DFT results

- capacitor stack at 0 V (film: wurtzite Al0.75Y0.25N (0001), both electrodes: Co (0001)), 8 cation planes thick, ordered alloy with zigzag chains of the rarer cation, hcp Co strained to fit the film, abrupt single-domain model, at the interface that the polarization points toward: r2SCAN+rVV10 (remark: not checked against measurements) areal density of N(film)–Co(electrode) contacts 2.7 per nm², d_min(N_film–Co_electrode) 2.34 Å, ⟨d⟩ of N(film)–Co(electrode) contacts 2.34 Å, areal density of Al(film)–Co(electrode) contacts 18.8 per nm², d_min(Al_film–Co_electrode) 2.52 Å, ⟨d⟩ of Al(film)–Co(electrode) contacts 2.69 Å